{"formula": "ordered W0.5Mo0.5N", "sg": "P3m1, trigonal", "case": "substitutional manganese on the molybdenum site (site 2 of 2), 1 out of 8", "xc": "GGA-PBEsol", "lattice constant a [Å]": 2.831, "lattice constant c [Å]": 11.39, "mean distance from the doped site to its 6 nearest neighbours [Å]": 2.205, "change in volume per atom [%]": -0.514}
{"formula": "GaP", "sg": "R3m, rhombohedral", "case": "+1.6% biaxial strain in the (111) plane", "xc": "GGA-PBE", "lattice constant a [Å]": 3.954, "lattice constant c [Å]": 9.472}